Calculated properties

orthorhombic Ag1 C1 Cd2 Cl1 (space group #25), Pmm2 site ordering | r²SCAN+D3(BJ)-ATM | relative energy vs. P4mm ordering: 1.130 meV per atom